antimony pentachloride (SbCl$_{5}$) (P6$_{3}$/mmc, no. 194)
functional: rev-vdW-DF2
net magnetic moment μ: 0.00 μ_B/atom

BaYCuS$_{3}$ (Cmcm, no. 63)
functional: r2SCAN+rVV10
net magnetic moment μ: 0.00 μ_B/atom

SrW$_{2}$O$_{6}$ (C2/m, no. 12)
functional: r2SCANh
net magnetic moment μ: 0.00 μ_B/atom

Y4In2O (P21/m)
functional: DFT-r2SCAN
remark: the magnetic order is undecided
net magnetic moment μ: 0.04 μ_B/atom

neodymium scandate (NdScO$_{3}$) (P6$_{3}$cm, no. 185)
functional: DFT-r2SCAN
remark: 4f moments left out
net magnetic moment μ: 0.00 μ_B/atom

Mg$_{2}$RuSi (P6$_{3}$/mmc, no. 194)
functional: r2SCAN+rVV10
net magnetic moment μ: 0.00 μ_B/atom

CdInAlTe$_{4}$ (I$\bar{4}$, no. 82)
functional: HSE06+D3
net magnetic moment μ: 0.00 μ_B/atom

Zr$_{3}$C$_{2}$H (P$\bar{3}$m1, no. 164)
functional: DFT-r2SCAN
remark: the magnetic order is undecided
net magnetic moment μ: 0.10 μ_B/atom

zirconium dioxide (ZrO$_{2}$) (P4$_{2}$/nmc, no. 137)
functional: DFT-r2SCAN
net magnetic moment μ: 0.00 μ_B/atom

LiYPdGe2 (I-4m2)
functional: DFT-r2SCAN
net magnetic moment μ: 0.00 μ_B/atom

CaAg$_{2}$GeS$_{4}$ (P$\bar{4}$2m, no. 111)
functional: DFT-r2SCAN
net magnetic moment μ: 0.00 μ_B/atom

Mg$_{3}$Ni$_{2}$Ge (Fd$\bar{3}$m, no. 227)
functional: DFT-r2SCAN
net magnetic moment μ: 0.00 μ_B/atom